Calculated properties

According to r2SCAN, 193Ir Mössbauer spectroscopy of Ti3NiIr2InAl2 (Amm2, #38) has an isomer shift against Ir metal (Ir) of 1.31 mm/s.
At the r2SCAN level, 193Ir Mössbauer spectroscopy of Mg6Ir2Cu (P-3m1, #164) shows an isomer shift against Ir metal (Ir) of 0.68 mm/s.
At the r2SCAN level, 193Ir Mössbauer spectroscopy of VIrGe (P-6m2, #187) shows an isomer shift against Ir metal (Ir) of 0.16 mm/s.
At the r2SCAN level, 193Ir Mössbauer spectroscopy of VCr3Ir4 (I4/mmm, #139) shows an isomer shift against Ir metal (Ir) of 1.17 mm/s.
According to r2SCAN, 193Ir Mössbauer spectroscopy of AcIrF7 (P2_1, #4) has an isomer shift against Ir metal (Ir) of -1.78 mm/s.
At the r2SCAN level, 193Ir Mössbauer spectroscopy of RuIrF6 (R-3, #148) shows an isomer shift against Ir metal (Ir) of -3.21 mm/s.
According to r2SCAN, the 193Ir Mössbauer spectrum of ZnCrIrO6 (P42nm) has an isomer shift against Ir metal (Ir) of 0.53 mm/s.
At the r2SCAN level, 193Ir Mössbauer spectroscopy of Nb7Ir6 (R-3m, #166) shows an isomer shift against Ir metal (Ir) of 1.39 mm/s.
At the r2SCAN level, 193Ir Mössbauer spectroscopy of Rh2IrAl3 (P4/mmm, #123) shows an isomer shift against Ir metal (Ir) of -0.50 mm/s.
At the r2SCAN level, the 193Ir Mössbauer spectrum of MgIrCuZn (Pmmm) shows an isomer shift against Ir metal (Ir) of -0.50 mm/s.
According to r2SCAN, 193Ir Mössbauer spectroscopy of RbSrIrH6 (F-43m, #216) has an isomer shift against Ir metal (Ir) of 0.32 mm/s and a quadrupole splitting (Ir) of 0.00 mm/s.
According to r2SCAN, 193Ir Mössbauer spectroscopy of CaIrPN (P4/nmm, #129) has an isomer shift against Ir metal (Ir) of -0.47 mm/s.
At the r²SCAN+rVV10 level, 193Ir Mössbauer spectroscopy of IrF6 (Pnma, #62) shows an isomer shift against Ir metal (Ir) of 0.76 mm/s.
According to r2SCAN, the 193Ir Mössbauer spectrum of Ca3Ir2Zn (R-3c) has an isomer shift against Ir metal (Ir) of 1.99 mm/s.
According to r2SCAN, 193Ir Mössbauer spectroscopy of BaIrO3 (Cmcm, #63) has an isomer shift against Ir metal (Ir) of -0.92 mm/s.
According to r2SCAN, 193Ir Mössbauer spectroscopy of ZrRhIrCu (Pmmm, #47) has an isomer shift against Ir metal (Ir) of 0.68 mm/s.
At the r2SCAN level, 193Ir Mössbauer spectroscopy of Ba3Ir4Sn4 (I-43m, #217) shows an isomer shift against Ir metal (Ir) of -0.69 mm/s.
According to r2SCAN, 193Ir Mössbauer spectroscopy of Mg2Ni3Ir (R-3m, #166) has an isomer shift against Ir metal (Ir) of 1.39 mm/s.
According to r2SCAN, 193Ir Mössbauer spectroscopy of Hf4Rh5Ir (C2/m, #12) has an isomer shift against Ir metal (Ir) of 1.12 mm/s.
At the r2SCAN level, 193Ir Mössbauer spectroscopy of La4IrSn3 (Pmm2, #25) shows an isomer shift against Ir metal (Ir) of 1.17 mm/s.
At the r2SCAN level, 193Ir Mössbauer spectroscopy of Ir6Ga3Sn2B2 (P-62m, #189) shows an isomer shift against Ir metal (Ir) of -0.30 mm/s.
According to r2SCAN, 193Ir Mössbauer spectroscopy of Ca2Mg3Ir (P6_3/mmc, #194) has an isomer shift against Ir metal (Ir) of 0.47 mm/s.
According to r2SCAN, 193Ir Mössbauer spectroscopy of Co2IrAl4 (R-3m, #166) has an isomer shift against Ir metal (Ir) of 0.15 mm/s.
According to r²SCAN+rVV10, 193Ir Mössbauer spectroscopy of BaSr2Ir (Cmcm, #63) has an isomer shift against Ir metal (Ir) of 2.24 mm/s.
At the r2SCAN level, 193Ir Mössbauer spectroscopy of Fe2IrGe (F-43m, #216) shows an isomer shift against Ir metal (Ir) of -0.05 mm/s and a quadrupole splitting (Ir) of 0.00 mm/s.
According to r2SCAN, 193Ir Mössbauer spectroscopy of CaLaIr2Al (Imm2, #44) has an isomer shift against Ir metal (Ir) of 1.36 mm/s.
At the r2SCAN level, 193Ir Mössbauer spectroscopy of CrMnIrAl (F-43m, #216) shows an isomer shift against Ir metal (Ir) of 0.39 mm/s and a quadrupole splitting (Ir) of 0.00 mm/s.
According to r2SCAN, 193Ir Mössbauer spectroscopy of Cr2Rh5Ir (Amm2, #38) has an isomer shift against Ir metal (Ir) of 0.99 mm/s.
At the r2SCAN level, 193Ir Mössbauer spectroscopy of YNiIrGe2 (P4/nmm, #129) shows an isomer shift against Ir metal (Ir) of -0.52 mm/s.
At the r2SCAN level, 193Ir Mössbauer spectroscopy of La3Ir2 (P-3m1, #164) shows an isomer shift against Ir metal (Ir) of 3.08 mm/s.
At the r2SCAN level, 193Ir Mössbauer spectroscopy of Nb2Ir2InSb (I-42d, #122) shows an isomer shift against Ir metal (Ir) of 1.03 mm/s.
According to r2SCAN, 193Ir Mössbauer spectroscopy of Fr3LiIrO4 (C2/c, #15) has an isomer shift against Ir metal (Ir) of 1.75 mm/s.